monoclinic YHf₂Zr₃N₆ (C2/m) by r²SCAN → interband imaginary permittivity ε″ at 3 eV 1.2, interband imaginary permittivity ε″ at 5 eV 3.9
rhombohedral Mg₂Zr₂Zn₁₅ (R-3m) by r²SCAN → interband imaginary permittivity ε″ at 0.5 eV 57, interband imaginary permittivity ε″ at 0.75 eV 45, interband imaginary permittivity ε″ at 1 eV 35, interband imaginary permittivity ε″ at 1.25 eV 33, interband imaginary permittivity ε″ at 1.5 eV 31, interband imaginary permittivity ε″ at 2 eV 28